{"compound": "wurtzite ZnO", "space_group": "P63mc", "system": "C on O's site, charge +3, 1 unpaired electron, C relaxed off the site, like an interstitial beside a vacancy, no free-carrier scattering, 1e20 defects/cm³", "method": "HSE06 (partly with r2SCAN force constants) + T-matrix and Boltzmann transport", "remark": "the same calculation in r2SCAN missed its lab check on dopants that give free carriers; the defect's scattering is probably a little low; leaves out scattering by the defect's spin or reorientation; rough, as an atom is too loosely held to be harmonic", "average rate of phonon scattering by defects at 1.5 THz [ns⁻¹]": 140, "average rate of phonon scattering by defects at 2 THz [ns⁻¹]": 100, "average rate of phonon scattering by defects at 3 THz [ns⁻¹]": 150, "average rate of phonon scattering by defects at 4 THz [ns⁻¹]": 140}
{"compound": "clean β-Ga2O3(010) surface", "system": "etch step *Ga + *OH + HF(g) → *Ga-F + H2O(g) (HF turning OH into H2O; once the site has reacted with 1 HF), simulation box with 1.37 nm² in-plane area", "method": "r2SCAN+rVV10", "remark": "not checked against measurements; the surface is metastable, as it has a lower form", "binding energy of the reactant to the surface (negative if bound) [eV]": -0.43, "ΣE(isolated products) − ΣE(isolated reactants) [eV]": 0.40, "ΔE (separated reactants → adsorbed products) [eV]": -1.36}